Crystal & Case & Theory & Remark & Water coverage [H2O per nm²] \\
\hline
the (001) surface of polar orthorhombic (Pca21) HfO2 & polar axis c, with water at a chemical potential of -1.0 eV from a free molecule's energy at 0 K, lowest termination found, mean of both sides, with H⁺ taken off on the polarization's positive face and H⁺ added on its negative one & r²SCAN+rVV10 & not checked against measurements & 7.6 \\
(100) surface of ferroelectric orthorhombic ZrO$_{2}$ (Pca2_1) & polar axis c, with water at a chemical potential of -1.5 eV from a free molecule's energy at 0 K, lowest termination found & r²SCAN+rVV10 & not checked against measurements & 3.9 \\
the (101) surface of rutile (P42/mnm) TiO2 & with water at a chemical potential of -1.0 eV from a free molecule's energy at 0 K, lowest termination found & r²SCAN+rVV10 & not checked against measurements & 6.0 \\
the (010) surface of antipolar orthorhombic (Pbca) Hf0.5Zr0.5O2 & long axis a, with water at a chemical potential of -1.0 eV from a free molecule's energy at 0 K, lowest termination found & r²SCAN+rVV10 & not checked against measurements & 3.9 \\
(11-20) surface of wurtzite (P63mc) AlN & with water at a chemical potential of -1.5 eV from a free molecule's energy at 0 K, lowest termination found & r²SCAN+rVV10 & not checked against measurements & 11.2 \\